Compound	Space group	System	Theory	Remark	Result
BaMoF$_6$(11$\bar{2}$0) slab	#148	film thickness 15.9 Å	DFT (PBEsol)	-	E$_{surf}$ 0.3 J m⁻²
TiSi$_2$C$_3$(100) slab	#44	film thickness 9.4 Å	optB86b-vdW	-	electron affinity 4.0 eV
Ba2Ag4Zn3Ga	P-4m2	neutral Ag vacancy (site 2 of 3), 30-atom cell	DFT (PBEsol)	-	N(E) within ~0.4 eV of E$_F$ 0.538 states/eV per atom
InAl$_2$Sb$_3$(010) slab	#44	film thickness 20.0 Å	r2SCAN meta-GGA	-	E$_{vac}$ − E$_{VBM}$ 4.9 eV
Ca$_3$HfZr$_2$N$_6$(100) slab	#12	film thickness 7.0 Å	HSEsol	-	E$_{vac}$ − E$_{VBM}$ 3.8 eV
Fe$_4$Si$_5$Ge$_3$	#5	-	r2SCAN meta-GGA	-	compression modulus 140 GPa
BaAs2Te2Se6	P-1	-	HSE06 hybrid DFT	-	calculated E$_g$^dir 1.492 eV
TiTaNi2Al3Si	Pmm2	-	r2SCAN meta-GGA	-	calculated bandgap energy 0.0 eV
Sc$_2$IrAg	#123	In incorporated on the Ir sublattice, substitution level 1/8	DFT (PBEsol)	-	substitution energy 0.9 eV
HfWSi	Pnma	Sn substituting for Si, 1 in 8	DFT-LDA	doubtful: it includes the strain energy of another functional's geometry	substitution energy 2.4 eV
SrMg6Ga2	P4/mmm	In substituting for Mg (site 1 of 3), 1 in 24	r²SCAN+rVV10	-	substitution energy -0.5 eV
CuGa4AlO8	F-43m	-	DFT (PBEsol)	-	N(E) within ~0.4 eV of E$_F$ 0.482 states/eV per atom
Pd$_6$Ag$_2$Cu$_3$	#166	-	MS-PBEl	-	N(E) within ~0.4 eV of E$_F$ 0.783 states/eV per atom
MgZn$_2$P$_2$(11$\bar{2}$0) slab	#164	film thickness 3.9 Å	HSE06 hybrid DFT	-	calculated bandgap energy 2.2 eV
La$_2$Ir$_4$RhGe$_3$	#115	-	HSE06 hybrid DFT	-	N(E) within ~0.4 eV of E$_F$ 0.406 states/eV per atom
Mg$_2$CdTe$_3$(010) slab	#9	film thickness 20.5 Å	DFT-LDA	doubtful: it includes the strain energy of another functional's geometry	E$_{surf}$ 0.4 J m⁻²
CaRh$_2$Ge$_2$	#129	neutral vacancy on the Rh sublattice (5-fold site), 30-atom host supercell, chemical potentials taken from the elemental phases	vdW-DF2	doubtful: it includes the strain energy of another functional's geometry	E$_f$ 0.1 eV
L21 MgNi$_2$Sb	-	Ag incorporated on the Ni sublattice, substitution level 1/16	HSE06 hybrid DFT	-	N(E) within ~0.4 eV of E$_F$ 0.301 states/eV per atom
Pd$_4$Ag$_3$Ga(100) slab	#139	film thickness 8.3 Å	r2SCAN meta-GGA	-	avg. NN distance r$_{NN}$ 2.644 Å; z$_{max}$ − z$_{min}$ of the slab's atomic positions 7.070 Å; shortest interatomic distance 2.520 Å
Cs2Na4CuAgO4	Cmmm	-	r2SCAN meta-GGA	doubtful	m$_h$* (harmonic average over directions) 3.101 mₑ
TaCo$_2$Ni(100) slab	#119	film thickness 7.2 Å	DFT (PBEsol)	-	work function Φ 4.5 eV
CuAuSn	I4/mmm	-	DFT (PBEsol)	-	atomic volume 18 Å^3/atom
PbO$_2$	#62	-	HISS	doubtful: the average over energy may be far from the value at the Fermi level itself, and can even change the other way	N(E) within ~0.4 eV of E$_F$ 0.014 states/eV per atom
Cs$_2$CO$_3$	#14	P incorporated on the O sublattice (site 1 of 3), substitution level 1/12	MGGAC	-	M$_{tot}$ per cell 1.003 Bohr magnetons; max. atomic spin moment m$_s$ 0.369 Bohr magnetons